With GAM, we obtain for AuInTe2 (I-42m) a computed band gap E_g of 0.95 eV.
With DFT (PBEsol), we obtain for the (1 1 0) face of Zr4NbPd3 (P4/mmm, #123) (12.0 Å thick film) a DOS within ~0.2 eV of E_F of 1.164 states/eV per atom.
With HSE06 hybrid DFT, we obtain for SrFeO6I (P312, #149) (remark: not the ground state) a formation energy of -1.43 eV per atom.
With PET-OMat-S (machine-learned potential), we obtain for LaZr2Sn (Cmcm) a formation energy of -0.46 eV per atom.
With DFT (PBEsol), we obtain for the (100) surface of WRuNi2 (I4/mmm) (3.6 Å film) a workfunction of 4.80 eV.
With DFT (PBEsol), we obtain for a neutral Zr vacancy (5-fold site) in Zr2Ti5NiSi8 (Pm) (32-atom cell) a DOS within ~0.4 eV of E_F of 0.582 states/eV per atom.
Calculations on the (10-10) surface of TaCrGe (P-62m) (11.6 Å film) with PBEsol+DMFT yield a largest long-lived d-shell local moment in the paramagnetic state of 2.293 Bohr magnetons and a largest instantaneous d-shell magnetic moment of 2.925 Bohr magnetons.
Calculations on a neutral V_S center in a sheet of Ni2Se3S (cell size N_atoms = 36) with DFT (PBEsol) yield a computed E_gap (HOMO-LUMO) of 0.026 eV.
Calculations on Na substituting for Cu in delafossite CuInO2 (R-3m) (1 in 13) with r2SCAN+D3(BJ)-ATM yield an energy of substitution of -1.52 eV.
With r2SCAN+rVV10, we obtain for Ni substituting for Cu in chalcopyrite CuAlSe2 (I-42d) (1 in 16) (remark: doubtful: it includes the strain energy of another functional's geometry) an energy of substitution of 0.64 eV.
With r2SCAN meta-GGA, we obtain for Sn2Si5C (Pm, #6) a nearest-neighbor distance averaged over Si atoms of 2.176 angstrom.
With HISS, we obtain for the (11-20) face of Ba3AlN3 (P6_3/m, #176) (8.0 Å thick film) (remark: doubtful: it includes the strain energy of another functional's geometry) a surface energy per unit area of 0.93 J/m².
Calculations on a F_O center in Ba2LaTaO6 (R-3, #148) (1-in-18 replacement) with HSE06 hybrid DFT (remark: doubtful: the k-mesh, or the interpolation on it, may be too coarse) yield a computed width of the largest electronic gap close to E_F of 5.043 eV.
With mBEEF, we obtain for a (100) slab of Mg2Zn2Al (around 13 Å in thickness, indices relative to the ordered structure's axes, outermost Mg exchanged for In) a computed band gap E_g of 0.00 eV.
Calculations on the (100) surface of CuZn2Al (Pmmn) (6.4 Å film) with HSE06 hybrid DFT (remark: doubtful: it includes the strain energy of another functional's geometry) yield a surface energy per unit area of 0.68 J/m².
With r2SCAN meta-GGA, we obtain for a neutral V_Ni center (12-fold site) in Ni2Si (Pmmn, #59) (cell size N_atoms = 36) a DOS within ~0.4 eV of E_F of 0.423 states/eV per atom.